First-principles data

formula  space group  functional  remark  E_f [eV/atom]
ScGa5N6  Cm  PET-OMAD-S (machine-learned potential)  -  -0.77
In5AlN4P2  Cm  PET-OMat-S (machine-learned potential)  -  -0.10
Sc₅In₂N₇  R3̄m  WC  -  -1.65
LiAuIn2Se4  I-4  PBE  doubtful: it includes the strain energy of another functional's geometry  -0.58
Mg₄HgO₅  R3̄m  PBE  -  -2.12
CdCo₂O₄  Pmmn  r²SCAN  -  -1.32
BaCaTi₂O₆  I4̄2m  MACE-MPA-0+D3(BJ) (machine-learned potential)  -  -3.31
Ba2Zr7O16  R-3  PBEsol  -  -3.47